{"formula": "Au7 In6 Sn2", "sg": "R3", "case": "Ge substitutional on Sn (10-fold site), on 1 of 4 sublattice sites", "xc": "r²SCAN", "length of lattice vector a [angstrom]": 7.886, "unit-cell parameter c [angstrom]": 19.17, "⟨dNN⟩ (dopant site, 10-fold coordination) [angstrom]": 3.067, "relative change in mean atomic volume [%]": -2.395}
{"formula": "Se2 Si1", "sg": "P21/c", "case": "Be substitutional on Si (site 2 of 2), on 1 of 8 sublattice sites", "xc": "r²SCAN+rVV10", "length of lattice vector a [angstrom]": 6.332, "b-axis lattice constant [angstrom]": 16.88, "unit-cell parameter c [angstrom]": 6.153, "⟨dNN⟩ (dopant site, 4-fold coordination) [angstrom]": 2.334, "relative change in mean atomic volume [%]": -0.685}
{"formula": "Al1 Mn8 Ti3", "sg": "P3m1", "case": "vanadium substitutional on Ti (next to 3 Al, 12 Mn and 1 Ti), on 1 of 9 sublattice sites", "xc": "r²SCAN", "length of lattice vector a [angstrom]": 4.668, "unit-cell parameter c [angstrom]": 7.713, "⟨dNN⟩ (dopant site, 16-fold coordination) [angstrom]": 2.754, "relative change in mean atomic volume [%]": -0.578}
{"formula": "Al4 Ir1 Ni2 Rh1", "sg": "P4/mmm", "xc": "r²SCAN", "length of lattice vector a [angstrom]": 2.940, "unit-cell parameter c [angstrom]": 11.64, "density ρ [g/cm³]": 8.592, "mean NN distance [angstrom]": 2.518, "minimum nearest-neighbour distance [angstrom]": 2.498}